Compound & Space group & Case & Functional & Compression modulus [GPa] \\
\hline
Nb4TiC3 & P63/mmc & - & MACE-MPA-0 (machine-learned potential) & 250 \\
Sr₂Pd₂Ag & C2/c & - & PBEsol & 58 \\
Cd2Hg2S3Se & Pm & - & Stillinger-Weber (force field) & 61 \\
MoCo₃Si₂ & P4/mmm & - & PBEsol & 257 \\
NiSiP₂ & P4̄m2 & - & PBEsol & 118 \\
KLaO₂ & P6₃/mmc & under 10 GPa & r2SCAN & 113 \\
Ir₂CdGa & Fm3̄m & - & LDA & 236 \\
Ca₂RuAg₃O₆ & C2/m & - & MACE-MPA-0 (machine-learned potential) & 85 \\
Tl3ClBr2 & P-3m1 & - & LDA & 28 \\
Sc2CoSn & P4/mmm & - & PBEsol & 92 \\
ordered SnS₀.₂Se₀.₈ & I4/m & - & PET-OMat-S (machine-learned potential) & 49 \\
MgTlAlTe4 & I-4 & - & PET-OMAD-S (machine-learned potential) & 26 \\
Ba₂Al₂O₅ & P4/mmm & - & HSE06 & 142 \\
Ti4AlN4 & I4/m & - & r2SCAN & 235 \\
SrGa₂As₂ & R3̄m & - & SevenNet-l3i5 (machine-learned potential) & 45 \\
CaScS2 & R-3m & - & HSE12s & 84 \\